We ran B2GP-PLYP-D3(BJ)//ωB97X-D3(BJ) on the gas-phase dissociation HfCl(NMe2)2 → HfCl(NMe2) + NMe2 (remark: not checked against measurements; the spin-orbit correction may lower a closed shell slightly too much) and found that its bond dissociation energy at 0 K is 3.94 eV.
When the splitting of a free IrClBr2 molecule into neutral IrClBr and Br fragments is calculated with CCSD(T)//ωB97X-D3(BJ) (remark: not checked against measurements), the bond dissociation energy at 0 K is 1.99 eV.
When the gas-phase dissociation Hnacnac → CH3NHCCHC(CH3)NCH3 + CH3 (parent molecule: N,N'-dimethyl-2,4-pentanediimine (enamine)) is calculated with PBE0-D3(BJ)//ωB97X-D3(BJ) (remark: not checked against measurements), the bond dissociation energy at 0 K is 4.23 eV.
We ran CCSD(T)//ωB97X-D3(BJ) on the gas-phase dissociation Ta(O)H → TaH + O (remark: not checked against measurements; includes a large, rough spin-orbit shift; a ground state's spin is unsure) and found that its bond dissociation energy at 0 K is 7.99 eV.
We ran B2GP-PLYP-D3(BJ)//ωB97X-D3(BJ) on the dissociation of the gas-phase dimer (NbCl5)2 into two NbCl5 monomers (remark: not checked against measurements) and found that its bond dissociation energy at 0 K is 0.86 eV.
When the gas-phase dissociation SiH3(OMe) → SiH3 + OCH3 is calculated with ωB97M-V//ωB97X-D3(BJ) (remark: not checked against measurements), the bond dissociation energy at 0 K is 4.68 eV.
We ran PBE0-D3(BJ)//ωB97X-D3(BJ) on the dissociation of gaseous BH2(NCO) into BH2 and NCO (remark: not checked against measurements) and found that its bond dissociation energy at 0 K is 5.88 eV.
We ran B2GP-PLYP-D3(BJ)//ωB97X-D3(BJ) on the gas-phase dissociation CuCp(PMe3) → Cu(PMe3) + Cp (remark: not checked against measurements) and found that its bond dissociation energy at 0 K is 3.90 eV.